Calculated properties

According to MACE-MPA-0 (machine-learned potential), L12 TaRh3 (remark: without LO-TO splitting) has a highest phonon wavenumber at q = 0 (without LO–TO splitting) of 203 cm⁻¹.
At the PBE level, HfZrN2 (P4/nmm) shows an electronic density of states near the Fermi level (within about 0.2 eV) of 0.313 states/eV per atom, a VRH shear modulus G of 153.1 GPa, a modulus of elasticity (Hill average) of 383.1 GPa, a second-order elastic constant C11 of 452.4 GPa, a second-order elastic constant C12 of 205.7 GPa and a second-order elastic constant C13 of 112.0 GPa.
According to PBEsol, LiTaO3 (R-3c) (-2% uniaxial strain along [0001]) has a unit-cell parameter a of 5.214 Å, a c of 13.39 Å, a crystallographic density Dx of 7.455 g/cc, a ⟨dNN⟩ of 1.977 Å, a shortest Ta nearest-neighbour distance of 1.977 Å and a longest Ta–X distance (X = first-shell neighbor) of 1.977 Å. In experiments on unstrained LiTaO3 (3m, R3c), the density is 7.45 g/cm³ (single crystal). In experiments on unstrained LiTaO3 (trigonal, R-3c), a = 5.22, c = 13.763 Å.
According to PBE, tetragonal ordered Ga0.5Al0.5N (P4/mmm, No. 123) has an average volume per atom of 9 A^3/atom.
According to PBE, rhombohedral SrHfCO (R3m, No. 160) (-0.8% biaxial strain in the (0001) plane) has an average volume per atom of 15 A^3/atom.
According to LDA (VWN), hexagonal Co3NiCu3Hg (P-6m2, No. 187) (on the lattice of Co3NiCu3Zn) has a magnetization M of 0.6 μB per atom.
At the PBEsol+D3+SOC level, Ge3C (P3m1) (at 4 GPa) shows a calculated band-gap energy of 0.0 eV.
According to PET-OMAD-S (machine-learned potential), tetragonal Y5Ni2Bi (I4/mcm, No. 140) (-2.4% biaxial strain in the (001) plane) has a strain energy Es of 3.364 meV per atom and a mean biaxial stress (tension positive) of -1.073 GPa.